When a pair of neutral Cl and Sc atoms in vacuum (different orbitals for different spins, lowest state found) is calculated with scalar-relativistic r2SCAN (remark: spin-contaminated, so the true ground state's may differ), the number of excess majority-spin electrons at a distance of 0.15 Å is 0.00, the number of excess majority-spin electrons at a distance of 0.2 Å is 0.00, the number of excess majority-spin electrons at a distance of 0.7 Å is 0.00 and the number of excess majority-spin electrons at a distance of 1.1 Å is 2.

We ran PBEsol ΔSCF on r2SCAN+rVV10 geometries on an O atom (bonded to H and C; donating an H bond to F) of intact adsorbed acetylacetone (enol) on fluorinated monoclinic HfO2(-111) surface (18.3 F/nm²) (surface concentration Γ = 0.76 nm⁻²) (remark: not checked against measurements; the surface is metastable, as it has a lower form; a bond of the surface opens) and found that its core-level O 1s binding-energy shift (relative to O bonded to H and C in gaseous Hacac) is 2.08 eV.

When Ti-doped polar orthorhombic Hf0.5Zr0.5O2 (Pca2₁) with Ti on 12.5% of cation sites (no applied stress, one SQS realization with cell contents Hf14Zr14Ti4O64) is calculated with DFT-LDA (remark: not checked against measurements), the tr(ε∞)/3 is 5.63.

We ran RPBE//rev-vdW-DF2 on the reaction NbCl5(gas) + 13/4 SiH3N(CH3)2(gas) ⟶ NbSi2(solid) + 5/4 SiCl4(gas) + 13/4 CH3NCH2(gas) + 13/2 H2(gas) (remark: this method missed its lab check, putting depositions too far uphill) and found that its ΔE_rxn (electronic) is 2.12 eV, its ΔG at 200 °C with each gas at 1 bar is -2.36 eV, its ΔG at 300 °C with each gas at 1 bar is -3.14 eV and its ΔG at 400 °C with each gas at 1 bar is -3.92 eV.